DFT results

Formula; Symmetry; Case; Method; Result
rhombohedral MgZnPbMnO6; R3; -; HLE16; magnetic moment per atom 0.30 μB per atom
MgPdAuZn; -; slab model of the (110) surface, ≈13 Å thick, Au → Cu substitution at the outermost Au sites; PBEsol; electron work function 4.28 eV
La8P3NTe4; R-3m; neutral P-on-Te antisite (site 2 of 2), 32-atom cell; PBEsol; electronic DOS in a window of about ±0.4 eV centered on the Fermi energy 0.387 states/eV per atom
MgHf2Pd9; P4/mmm; neutral Pd vacancy (site 2 of 4), 24-atom cell; HSE06; electronic DOS in a window of about ±0.4 eV centered on the Fermi energy 0.248 states/eV per atom